With hybrid DFT (HSE06), we obtain for the (100) surface of Cs2AuBr7 (space group I4/mmm) (8.0 Å film) a calculated E_gap of 2.35 eV.
Calculations on the Ba3Ga2Ge2 (010) surface (space group Immm, #71) (10.0 Å film) with HSEsol yield a calculated E_gap of 0.00 eV.
With hybrid DFT (HSE06), we obtain for BaSrIn2Al2Te8 (space group P422, #89) a calculated E_gap of 1.59 eV.
With SG4, we obtain for the K2HgTe2 (010) surface (space group C2/m, #12) (3.5 Å film) a calculated E_gap of 1.87 eV.
With hybrid DFT (HSE06), we obtain for the Zr2TiN (11-20) surface (space group P6_3/mmc, #194) (7.9 Å film) a calculated E_gap of 0.00 eV.
With HISS, we obtain for the (100) surface of Ag2S3 (space group Fdd2) (12.0 Å film) a calculated E_gap of 2.36 eV.
Calculations on the TbNi2P2 (100) surface (space group I4/mmm, #139) (5.7 Å film) with PBEsol+SOC yield a calculated E_gap of 0.00 eV.
With hybrid DFT (HSE06), we obtain for a 2D sheet of chromium sulfide chloride (space group Pmmn, #59) (2 layers) a calculated E_gap of 1.83 eV.
Calculations on the BeZn4Se3Te2 (100) surface (space group Imm2, #44) (8.1 Å film) with DFT (LDA) yield a calculated E_gap of 1.56 eV.
With DFT (PBEsol), we obtain for Zr3Rh2PdAl2In (space group Amm2, #38) a calculated E_gap of 0.00 eV.
Calculations on the Ti2Pd2In (100) surface (space group P4/mbm, #127) (11.0 Å film) with HISS yield a calculated E_gap of 0.00 eV.
Calculations on the (10-10) surface of AuBi (space group P63/mmc) (11.9 Å film) with hybrid DFT (HSE06) yield a calculated E_gap of 0.00 eV.